Calculated properties

We ran RPBE on one adsorbed Ir atom on a (0001)-oriented Ru substrate compressed by 1.5% along both in-plane directions (remark: not checked against measurements) and found that its lowest-barrier direction's hop activation energy is 0.433 eV. When an O atom (bonded to 1 In and 2 Ga; 3.19 Å from the defect) at interstitial H (charge +1; as a hydroxyl; nearest metals Ga at 2.4 Å, Ga at 2.4 Å, Ga at 2.7 Å, Ga at 2.8 Å and Ga at 3.2 Å) in amorphous In-Ga-Zn oxide (In:Ga:Zn = 1:2:1) is calculated with DFT-r2SCAN (remark: not checked against measurements; a learned potential made the glass; includes a lasting rearrangement of the glass; without the cell's charged background, about 0.2 eV higher per unit of positive charge; with the core hole its sign may differ), the initial-state O 1s core-level binding energy shift relative to the O average in the defect-free film is -0.11 eV and the initial-state ΔBE(O 1s) vs. the same atom without the defect is -0.02 eV.